Computed values

Q: What does LAK ΔSCF on r2SCAN geometries give for a Ta atom (bonded to 5 N at 2.22 to 2.29 Å; 4.5 Å into the electrode from the electrode's outer plane) in a stack of amorphous HfO2 between TaN(001) electrodes with 4.8 more O per nm² (remark: atoms' shifts narrowly missed their lab check; one small model of the interface; the stack has a lower, rebuilt form)?
A: The difference of the Ta 4f binding energy from that of gaseous TaF5 (the solid's counted from the Fermi level, and the gas's from the vacuum level) is -12.06 eV and the core-level Ta 4f binding-energy shift (relative to the mean line inside the electrode) is -0.28 eV.